First-principles data

compound; symmetry; method; result
NaCaScF6; P-6; r2SCAN; "density 3.70 g/cm³; cohesive energy 5.34 eV/atom"
VCrRh6; P-6m2; r2SCAN; volume 13.4 Å³ per atom